Relaxed structures from a DFT study of Si on In's site next to a vacancy of P in InP (F-43m)

They can include metastable forms and reference structures, such as a clean host or a free molecule. Learned potentials proposed many of the starting structures, and made any amorphous part.

A periodic cell (In127P127Si, charge +2), relaxed in r2SCAN:
255
Lattice="-11.8135 11.8135 11.8135 11.8135 -11.8135 11.8135 11.8135 11.8135 -11.8135" pbc="T T T"
In 11.8 8.861 -8.864
P 7.375 7.385 -7.377
P 10.329 10.333 -7.381
P 7.383 13.295 -7.38
In 5.906 5.905 -5.895
In 11.804 5.911 -5.908
In 14.737 8.844 -5.89
In 8.854 8.855 -5.897
In 11.8 11.818 -5.912
P 7.394 4.425 -4.414
P 13.296 4.442 -4.44
P 10.333 7.375 -4.415
P 7.373 10.338 -4.433
P 10.329 13.292 -4.432
In 11.796 2.99 -2.977
In 2.966 5.906 -2.952
In 14.763 5.913 -2.95
In 5.903 8.859 -2.953
In 11.804 8.873 -2.957
In 8.85 11.815 -2.957
In 5.872 14.764 -2.987
In 5.993 2.948 -2.867
In 17.725 2.951 -2.947
In 8.862 5.89 -2.925
P 13.327 1.533 -1.514
P 19.199 1.476 -1.473
P 4.448 4.424 -1.465
P 16.252 4.442 -1.483
P 7.387 7.383 -1.471
P 13.304 7.415 -1.491
P 4.409 10.341 -1.502
P 10.331 10.345 -1.478
P 1.477 13.288 -1.479
P 7.358 13.294 -1.501
P 4.427 16.248 -1.485
P 1.489 19.203 -1.481
P 10.355 4.417 -1.439
P 7.555 1.533 -1.318
In 17.726 -0.001 0.003
In 5.954 0.081 0.029
In 2.939 2.965 -0.009
In 14.789 2.99 0.017
In 5.949 5.874 0.004
In 11.839 5.939 -0.026
In 2.967 8.848 -0.005
In 8.864 8.864 0.005
In 0.01 11.813 0.01
In 5.894 11.812 -0.018
In 8.853 14.749 -0.014
In 2.956 14.768 -0.002
In 0.005 17.731 -0.002
In 9.205 2.859 0.281
P 13.278 -1.462 1.499
P 4.408 1.474 1.481
P 16.245 1.48 1.473
P 22.147 1.477 1.472
P 1.476 4.436 1.476
P 7.469 4.381 1.474
P 13.251 4.417 1.458
P -1.474 7.382 1.481
P 4.458 7.362 1.469
P 10.339 7.381 1.474
P 16.228 7.375 1.48
P 1.487 10.324 1.475
P 7.378 10.345 1.467
P -1.472 13.291 1.48
P 4.424 13.284 1.471
P 7.376 16.225 1.467
P 1.482 16.251 1.472
P 1.466 22.148 1.469
P 7.482 -1.38 1.641
In 11.532 2.859 2.608
In 2.92 0 2.949
In 5.935 2.932 2.888
In -0.01 2.961 2.946
In 2.982 5.887 2.947
In 5.904 8.87 2.946
In 11.807 8.864 2.949
In 8.864 11.81 2.949
In 5.901 14.75 2.95
In 5.867 -2.994 3.022
In 17.719 -2.945 2.955
In 14.759 0.042 2.969
In 20.67 0.001 2.953
In 17.724 2.956 2.954
In -2.956 5.912 2.959
In 8.845 5.929 2.968
In 14.738 5.89 2.951
In 0.012 8.85 2.954
In -2.954 11.815 2.956
In 2.95 11.811 2.952
In 0.001 14.775 2.954
In 2.954 17.724 2.955
Si 8.549 -0.306 3.264
P 10.171 -1.38 4.331
P 7.477 1.313 4.336
P 13.131 1.533 4.258
P 10.339 4.381 4.345
P 13.247 -4.384 4.42
P 4.399 -1.481 4.431
P 16.228 -1.461 4.419
P 1.466 1.483 4.426
P -1.48 4.435 4.434
P 4.481 4.388 4.416
P 16.227 4.425 4.419
P -4.437 7.385 4.437
P 1.495 7.365 4.426
P 7.379 7.405 4.434
P 13.283 7.383 4.426
P -1.473 10.331 4.427
P 4.426 10.338 4.43
P 10.346 10.345 4.435
P 1.473 13.289 4.427
P 7.386 13.287 4.427
P -1.48 16.248 4.428
P 4.427 16.238 4.422
P 1.469 19.197 4.422
In 14.68 2.948 5.82
In 8.79 -2.994 5.946
In 14.76 -2.938 5.898
In 5.87 -0.07 5.943
In 17.712 0.007 5.905
In 11.784 0.081 5.859
In 8.925 2.932 5.878
In -2.959 2.964 5.913
In 2.956 2.953 5.888
In 0.005 5.906 5.905
In 5.919 5.905 5.894
In 11.808 5.874 5.864
In 17.707 5.905 5.907
In -2.956 8.868 5.907
In 2.958 8.851 5.902
In 8.867 8.87 5.909
In 14.766 8.859 5.91
In -5.905 11.82 5.914
In -0.004 11.812 5.9
In 5.911 11.808 5.901
In -2.955 14.77 5.903
In 2.946 14.764 5.901
In 8.863 14.75 5.912
In 5.887 17.69 5.925
P 13.238 -1.45 7.319
P 16.186 1.49 7.325
P 7.397 4.388 7.332
P 13.298 -7.379 7.386
P 4.431 -4.428 7.382
P 10.347 -4.418 7.368
P 16.233 -4.421 7.376
P 1.47 -1.465 7.379
P 7.381 -1.481 7.414
P 4.446 1.485 7.367
P 10.332 1.474 7.404
P -4.438 4.445 7.394
P 1.485 4.426 7.376
P 13.278 4.424 7.365
P -7.377 7.393 7.393
P -1.483 7.386 7.387
P 4.436 7.373 7.376
P 10.343 7.363 7.355
P 1.474 10.335 7.383
P 7.383 10.338 7.387
P -4.42 10.353 7.398
P -7.325 13.304 7.44
P -1.474 13.294 7.382
P 4.438 13.299 7.375
In 14.742 0.006 8.825
In 0.002 2.947 8.848
In 8.866 5.887 8.83
In 14.764 5.906 8.847
In 11.817 8.848 8.846
In 2.98 11.801 8.833
In 11.815 -8.859 8.857
In 8.857 -5.903 8.858
In 5.89 -2.97 8.889
In 11.818 -2.935 8.853
In 2.958 -0.002 8.855
In 8.864 0 8.893
In 5.925 2.953 8.857
In 11.822 2.965 8.874
In -2.959 5.921 8.88
In 2.962 5.899 8.851
In 0.009 8.846 8.851
In -5.899 8.876 8.866
In 5.911 8.851 8.855
In -8.826 11.82 8.884
In 8.861 11.811 8.863
In -2.97 11.856 8.867
P 10.341 -7.376 10.331
P 7.39 -4.43 10.344
P 13.294 -4.424 10.324
P 4.433 -1.465 10.343
P 10.344 -1.479 10.347
P 1.485 1.481 10.328
P 7.386 1.483 10.347
P -1.482 4.421 10.329
P 4.437 4.426 10.328
P 10.337 4.436 10.337
P 1.476 7.377 10.337
P 7.387 7.365 10.318
P 4.43 10.335 10.339
P 10.338 10.324 10.326
P -1.5 10.351 10.348
P -10.336 13.288 10.336
P -4.42 7.429 10.379
P -7.32 10.363 10.389
In 0.177 11.71 11.635
In 8.859 -8.852 11.812
In 5.907 -5.902 11.822
In 11.815 -5.896 11.808
In 8.863 -2.952 11.826
In 2.956 -2.941 11.823
In 0.006 0 11.807
In 5.911 0.005 11.826
In 2.965 2.947 11.81
In 8.867 2.961 11.823
In -5.9 5.9 11.807
In 0.016 5.87 11.797
In 5.908 5.906 11.808
In 2.962 8.846 11.804
In -8.854 8.879 11.809
In 8.858 8.85 11.801
In 11.803 11.813 11.803
In -2.907 8.856 11.871
P 7.385 -7.379 13.293
P 1.477 -1.469 13.295
P 7.38 -1.48 13.297
P -1.472 1.476 13.285
P 4.431 1.478 13.297
P 1.484 4.421 13.295
P 7.379 4.435 13.293
P -1.482 7.33 13.295
P -7.369 7.396 13.279
P 4.426 7.386 13.296
P 10.332 7.382 13.287
P 7.386 10.331 13.285
In -0.058 8.856 14.719
In 5.897 -2.959 14.772
In 2.956 0.001 14.776
In 0.014 2.935 14.773
In 5.899 2.964 14.772
In -2.962 5.852 14.774
In 2.933 5.921 14.772
In 8.854 5.912 14.768
P 7.379 1.481 16.244
P -4.433 7.349 16.246
P 4.432 -1.475 16.253
P 1.5 1.481 16.268
P -1.468 4.412 16.25
P 4.419 4.445 16.251
In 0.017 -0.002 17.732
In 0.006 5.9 17.712
In 2.986 2.951 17.755
P 1.501 -1.472 19.218
P -1.471 1.471 19.202
P -4.423 4.424 19.199

A periodic cell (In127P127Si, charge +2), relaxed in HSE06:
255
Lattice="-11.8044 11.8044 11.8044 11.8044 -11.8044 11.8044 11.8044 11.8044 -11.8044" pbc="T T T"
In 8.616 11.543 -8.616
P 10.373 10.304 -7.361
P 7.367 13.312 -7.367
In 8.847 8.817 -5.875
In 5.874 11.79 -5.874
P 7.37 4.42 -4.421
P 4.419 7.364 -4.419
P 10.339 7.367 -4.419
P 7.379 10.323 -4.426
P 4.422 13.289 -4.421
In 14.75 5.909 -2.964
In 2.959 17.696 -2.959
In 2.946 5.882 -2.946
In 8.847 5.892 -2.947
In 5.895 8.84 -2.946
In 11.805 8.853 -2.943
In 2.947 11.802 -2.947
In 8.843 11.791 -2.926
In 5.903 14.755 -2.94
P 7.382 1.477 -1.478
P 4.383 4.379 -1.463
P 10.33 4.426 -1.477
P 16.23 4.425 -1.481
P 1.479 7.379 -1.478
P 7.363 7.359 -1.473
P 13.282 7.375 -1.475
P 4.429 10.329 -1.478
P 10.327 10.32 -1.467
P 1.475 13.28 -1.475
P 7.376 13.28 -1.468
P 4.427 16.23 -1.472
P 1.481 19.166 -1.481
In 11.801 0.002 0.002
In 17.657 0.011 0.011
In 2.912 2.854 -0.017
In 8.857 2.95 0
In 14.731 2.961 -0.013
In 5.883 5.87 -0.003
In 11.799 5.905 -0.002
In -0.011 5.952 0.011
In 8.842 8.839 0.002
In 2.952 8.861 -0.001
In -0.002 11.808 0.002
In 5.9 11.803 0.006
In 2.952 14.751 0.002
In 0.008 17.689 -0.008
Si -0.111 0.112 0.112
P 1.5 4.443 1.432
P 7.382 -1.478 1.477
P 4.437 1.468 1.468
P 10.33 1.479 1.479
P 16.197 1.476 1.476
P 7.379 4.424 1.476
P 13.273 4.429 1.476
P -1.476 7.412 1.476
P 4.438 7.385 1.466
P 10.326 7.375 1.476
P 1.485 10.337 1.478
P 7.378 10.327 1.474
P -1.479 13.279 1.479
P 4.429 13.28 1.478
P 1.478 16.227 1.477
P -1.468 19.171 1.468
In 2.912 -0.018 2.854
In 8.857 -0.001 2.95
In 5.911 2.95 2.95
In 17.656 2.942 2.942
In -2.942 5.952 2.942
In 11.803 8.852 2.947
In 8.855 11.804 2.948
In 0.001 14.752 2.95
In -2.95 17.698 2.95
In 2.948 17.716 2.94
In 0.017 20.696 2.854
In 14.731 -0.013 2.961
In 11.797 2.957 2.958
In 2.987 5.929 2.958
In 8.853 5.903 2.955
In 14.744 5.901 2.951
In 0.013 8.878 2.961
In 5.913 8.857 2.958
In -2.957 11.812 2.958
In 2.965 11.807 2.962
In 5.901 14.759 2.951
In 0.261 3.187 3.187
P 7.37 -4.422 4.42
P 4.383 -1.463 4.379
P 10.331 -1.477 4.426
P 16.23 -1.481 4.425
P 1.5 1.431 4.443
P 7.379 1.475 4.425
P 13.273 1.476 4.429
P -1.508 4.437 4.437
P 4.433 4.426 4.426
P 10.329 4.438 4.438
P 16.227 4.429 4.429
P -4.428 7.382 4.429
P 1.481 7.378 4.425
P 7.384 7.383 4.435
P 13.276 7.377 4.426
P -1.476 10.336 4.429
P 4.446 10.331 4.442
P 10.327 10.327 4.422
P -4.438 13.28 4.438
P 1.477 13.278 4.426
P 7.38 13.28 4.426
P -1.476 16.23 4.425
P 4.422 16.239 4.42
P -4.426 19.176 4.426
P 1.463 19.226 4.379
In 14.75 -2.964 5.909
In 2.946 -2.946 5.882
In 8.847 -2.947 5.892
In 5.883 -0.003 5.87
In 11.799 -0.002 5.905
In 2.987 2.957 5.929
In 8.854 2.955 5.903
In 14.744 2.95 5.901
In -5.902 5.902 5.902
In 0.014 5.93 5.93
In 5.912 5.908 5.909
In 11.802 5.918 5.918
In -2.95 8.865 5.901
In 2.964 8.858 5.909
In 8.864 8.856 5.912
In -5.918 11.807 5.918
In 0.002 11.81 5.905
In 5.935 11.801 5.922
In -2.955 14.755 5.904
In 2.947 14.762 5.892
In -5.909 17.696 5.909
In 0.003 17.726 5.87
In -0.011 0.011 5.951
In -2.942 2.942 5.952
P 4.419 -4.419 7.365
P 10.339 -4.419 7.367
P 1.478 -1.479 7.379
P 7.363 -1.473 7.359
P 13.282 -1.475 7.375
P -1.476 1.476 7.412
P 4.438 1.465 7.385
P 10.326 1.476 7.375
P -4.428 4.429 7.382
P 1.481 4.425 7.378
P 7.384 4.435 7.383
P 13.276 4.426 7.377
P -7.374 7.374 7.374
P -1.485 7.383 7.383
P 4.44 7.385 7.385
P 10.341 7.409 7.409
P -4.426 10.332 7.377
P 1.475 10.326 7.375
P 7.426 10.341 7.422
P -7.409 13.267 7.409
P -1.476 13.283 7.375
P 4.419 13.27 7.367
P 1.473 16.246 7.359
In 8.847 -5.875 8.817
In 5.895 -2.946 8.84
In 8.842 0.002 8.839
In -5.891 8.846 8.846
In -0.002 14.766 8.839
In 5.875 14.762 8.817
In 11.805 -2.943 8.853
In 2.952 -0.001 8.861
In 11.803 2.947 8.852
In 0.013 2.961 8.878
In 5.913 2.958 8.857
In -2.95 5.901 8.865
In 2.964 5.909 8.858
In 8.864 5.911 8.856
In 0.003 8.857 8.858
In 5.923 8.859 8.859
In 11.84 8.881 8.881
In -8.881 11.769 8.881
In -2.947 11.806 8.852
In 2.943 11.804 8.853
In 8.951 11.787 8.892
In -5.911 14.744 8.856
P 10.373 -7.361 10.305
P 7.379 -4.426 10.324
P 4.429 -1.478 10.329
P 10.327 -1.467 10.32
P 1.485 1.478 10.337
P 7.379 1.474 10.327
P -1.476 4.429 10.336
P 4.446 4.442 10.331
P 10.327 4.422 10.327
P -4.426 7.377 10.332
P 1.475 7.375 10.326
P 7.426 7.422 10.341
P -7.362 10.323 10.323
P -1.475 10.329 10.329
P 4.425 10.326 10.326
P 7.362 13.236 10.305
P 1.467 13.282 10.32
P 10.527 10.464 10.464
P -10.464 13.082 10.464
In 8.617 -8.617 11.544
In 5.874 -5.874 11.79
In 2.947 -2.947 11.802
In 8.843 -2.926 11.791
In -0.002 0.002 11.808
In 5.899 0.006 11.803
In 8.855 2.948 11.804
In -2.958 2.958 11.812
In 2.965 2.962 11.807
In -5.918 5.918 11.807
In 0.002 5.905 11.81
In 5.935 5.921 11.801
In -8.881 8.881 11.769
In -2.947 8.852 11.806
In 2.943 8.853 11.804
In 8.951 8.892 11.787
In -5.885 11.796 11.796
P -10.464 10.464 13.082
P 7.361 10.304 13.236
P 7.367 -7.367 13.313
P 4.422 -4.421 13.289
P 1.475 -1.475 13.28
P 7.376 -1.468 13.28
P -1.479 1.479 13.279
P 4.429 1.478 13.28
P -4.437 4.438 13.28
P 1.477 4.426 13.278
P 7.38 4.425 13.28
P -7.409 7.409 13.267
P -1.476 7.375 13.283
P 4.419 7.367 13.27
P 1.467 10.32 13.282
In -5.911 8.856 14.744
In 5.903 -2.94 14.755
In 2.952 0.002 14.751
In 0.001 2.95 14.752
In 5.901 2.951 14.759
In -2.955 5.903 14.755
In 2.947 5.891 14.762
In -0.002 8.839 14.766
In 5.875 8.817 14.762
P 4.427 -1.472 16.23
P 1.478 1.477 16.227
P -1.475 4.425 16.23
P 4.422 4.42 16.239
P 1.473 7.359 16.246
In 2.959 -2.959 17.696
In 0.008 -0.008 17.689
In -2.95 2.95 17.698
In 2.948 2.94 17.716
In -5.909 5.909 17.697
In 0.003 5.87 17.726
P 1.481 -1.481 19.166
P -1.468 1.468 19.171
P -4.426 4.426 19.176
P 1.463 4.379 19.226
In 0.017 2.854 20.697

A periodic cell (In127P127Si, charge +1, net moment 1 μB), relaxed in r2SCAN:
255
Lattice="-11.8135 11.8135 11.8135 11.8135 -11.8135 11.8135 11.8135 11.8135 -11.8135" pbc="T T T"
In 8.971 12.088 -8.967
In 11.782 8.921 -8.922
P 10.324 10.445 -7.478
P 7.393 7.398 -7.393
P 13.269 7.442 -7.432
P 7.383 13.33 -7.382
In 8.865 8.919 -5.963
In 5.908 5.919 -5.908
In 11.812 5.94 -5.932
In 5.916 11.813 -5.915
P 10.329 7.423 -4.466
P 7.373 4.435 -4.426
P 13.288 4.452 -4.446
P 4.422 7.375 -4.422
P 7.389 10.342 -4.436
P 4.435 13.29 -4.435
In 11.815 2.969 -2.962
In 8.857 5.93 -2.974
In 14.771 5.907 -2.956
In 5.907 8.858 -2.957
In 11.809 8.865 -2.956
In 2.955 11.81 -2.955
In 8.863 11.817 -2.95
In 2.966 17.696 -2.966
In 17.778 2.949 -2.894
In 5.896 2.956 -2.942
In 2.942 5.897 -2.941
In 5.903 14.761 -2.943
P 7.388 1.485 -1.476
P 13.286 1.484 -1.481
P 4.37 4.381 -1.455
P 10.332 4.447 -1.491
P 16.251 4.425 -1.471
P 1.467 7.377 -1.467
P 7.361 7.367 -1.474
P 13.29 7.385 -1.482
P 4.429 10.331 -1.476
P 10.33 10.333 -1.472
P 1.477 13.288 -1.477
P 7.383 13.286 -1.47
P 4.429 16.238 -1.466
P 1.485 19.166 -1.485
P 19.294 1.491 -1.366
In 5.926 -0.001 -0.001
In 11.814 0.002 0.002
In 17.73 0.006 0.006
In 2.891 2.893 0.034
In 8.866 2.965 -0.002
In 14.764 2.951 0.003
In -0.005 5.898 0.006
In 5.873 5.881 0.002
In 11.811 5.911 -0.005
In 2.949 8.857 0.005
In 8.844 8.851 -0.001
In -0.002 11.813 0.002
In 5.903 11.809 0.003
In 2.951 14.759 0.007
In 0.001 17.7 -0.001
P 7.388 -1.476 1.485
P 13.286 -1.481 1.484
P 19.294 -1.367 1.491
P 4.437 1.47 1.47
P 10.335 1.479 1.479
P 16.247 1.481 1.481
P 1.365 4.333 1.492
P 7.379 4.433 1.477
P 13.284 4.43 1.473
P 4.389 7.347 1.486
P -1.481 7.381 1.482
P 10.331 7.383 1.474
P 1.481 10.342 1.484
P 7.366 10.322 1.482
P -1.479 13.292 1.479
P 4.431 13.287 1.483
P 1.476 16.238 1.485
P -1.47 19.189 1.47
In -0.285 2.838 2.837
In 17.778 -2.894 2.948
In 2.891 0.033 2.892
In 2.893 5.85 2.948
In 14.756 5.91 2.948
In 11.807 8.863 2.946
In 8.849 11.811 2.948
In 11.815 -2.962 2.969
In 5.897 -2.942 2.956
In 8.866 -0.002 2.965
In 14.764 0.003 2.951
In 5.91 2.954 2.954
In 11.81 2.957 2.957
In 17.691 2.977 2.977
In -2.976 5.938 2.978
In 8.855 5.913 2.957
In 5.883 8.839 2.957
In -0.003 8.863 2.951
In -2.958 11.817 2.958
In 2.962 11.812 2.97
In 0.002 14.761 2.965
In 5.901 14.771 2.958
In -2.954 17.717 2.954
In 2.942 17.73 2.956
P 1.364 1.492 4.332
P 7.373 -4.426 4.435
P 4.37 -1.455 4.381
P 10.332 -1.492 4.447
P 16.251 -1.471 4.425
P 7.379 1.476 4.433
P 13.284 1.473 4.43
P -1.516 4.431 4.43
P 4.414 4.421 4.421
P 10.33 4.435 4.435
P 16.219 4.446 4.446
P -4.446 7.409 4.446
P 1.471 7.377 4.425
P 7.378 7.387 4.441
P 13.28 7.384 4.424
P -1.473 10.343 4.431
P 10.329 10.337 4.425
P -4.435 13.297 4.436
P 1.492 13.295 4.448
P 7.381 13.29 4.434
P -1.477 16.247 4.433
P 4.426 16.254 4.436
P 13.288 -4.446 4.452
P 4.447 10.339 4.453
In 2.892 2.948 5.849
In 5.908 -5.908 5.919
In 11.812 -5.932 5.94
In 8.856 -2.973 5.93
In 14.771 -2.956 5.907
In 2.942 -2.942 5.897
In -0.004 0.006 5.897
In 5.872 0.001 5.881
In 11.811 -0.005 5.91
In 14.757 2.947 5.91
In -2.976 2.978 5.937
In 8.855 2.957 5.913
In -5.911 5.911 5.911
In 0.001 5.898 5.898
In 5.894 5.905 5.906
In 11.811 5.911 5.911
In -2.947 8.871 5.911
In 2.956 8.856 5.907
In 8.858 8.871 5.917
In -5.912 11.816 5.912
In 0.005 11.817 5.911
In 5.933 11.815 5.941
In -2.957 14.772 5.913
In 2.974 14.77 5.93
P 4.389 1.485 7.346
P 7.393 -7.392 7.399
P 13.269 -7.432 7.442
P 10.328 -4.466 7.423
P 4.422 -4.422 7.375
P 1.467 -1.467 7.377
P 7.361 -1.474 7.367
P 13.29 -1.482 7.385
P -1.481 1.481 7.38
P 10.331 1.474 7.383
P -4.446 4.446 7.408
P 1.471 4.425 7.377
P 7.378 4.44 7.387
P 13.28 4.424 7.384
P -7.386 7.386 7.386
P -1.477 7.379 7.379
P 4.439 7.392 7.392
P 10.335 7.396 7.397
P -4.425 10.347 7.385
P 1.483 10.337 7.386
P 7.433 10.358 7.443
P -7.398 13.292 7.398
P -1.474 13.296 7.383
P 4.467 13.299 7.424
In 5.883 2.957 8.839
In -5.883 8.848 8.848
In 11.867 8.842 8.843
In -8.845 11.76 8.844
In 11.781 -8.921 8.921
In 8.865 -5.962 8.919
In 5.906 -2.957 8.857
In 11.809 -2.956 8.865
In 2.948 0.005 8.857
In 8.844 -0.001 8.851
In 11.807 2.946 8.863
In -0.003 2.951 8.863
In -2.947 5.911 8.871
In 2.956 5.907 8.856
In 8.857 5.916 8.871
In 0.004 8.858 8.858
In 5.917 8.872 8.872
In -2.946 11.82 8.863
In 2.957 11.818 8.866
In 8.922 11.846 8.922
P 7.389 -4.436 10.343
P 4.428 -1.476 10.331
P 10.33 -1.472 10.333
P 1.481 1.484 10.341
P 7.366 1.481 10.322
P -1.473 4.431 10.343
P 10.329 4.425 10.337
P 4.446 4.452 10.339
P -4.424 7.385 10.347
P 1.483 7.385 10.337
P -7.354 10.329 10.329
P -1.474 10.336 10.337
P 4.438 10.347 10.347
P 10.324 -7.477 10.445
P 7.433 7.442 10.358
P 10.528 10.421 10.422
P -10.422 13.102 10.422
Si -11.695 11.697 11.695
In 5.915 -5.915 11.813
In 2.955 -2.955 11.81
In 8.863 -2.95 11.817
In -0.002 0.002 11.813
In 5.903 0.003 11.809
In 8.849 2.947 11.812
In -2.957 2.958 11.817
In 2.962 2.969 11.813
In -5.911 5.911 11.816
In 0.005 5.911 11.817
In 5.933 5.94 11.815
In -8.844 8.843 11.76
In -2.946 8.863 11.821
In 2.957 8.865 11.818
In 8.923 8.921 11.846
In 8.971 -8.966 12.089
P -10.422 10.422 13.099
P 7.382 -7.381 13.331
P 4.435 -4.435 13.29
P 1.477 -1.477 13.288
P 7.383 -1.47 13.287
P -1.479 1.479 13.292
P 4.43 1.483 13.288
P -4.435 4.435 13.297
P 1.492 4.447 13.295
P 7.381 4.434 13.29
P -7.397 7.397 13.292
P -1.474 7.383 13.296
P 4.467 7.424 13.299
In 5.903 -2.942 14.761
In 2.95 0.007 14.76
In 0.002 2.965 14.761
In 5.901 2.958 14.771
In -2.957 5.913 14.772
In 2.974 5.93 14.77
P 4.429 -1.466 16.238
P 1.476 1.485 16.239
P -1.477 4.433 16.248
P 4.426 4.435 16.254
In 2.965 -2.966 17.697
In 0.001 -0.001 17.701
In -2.954 2.954 17.717
In 2.942 2.956 17.73
P 1.484 -1.485 19.167
P -1.47 1.47 19.189
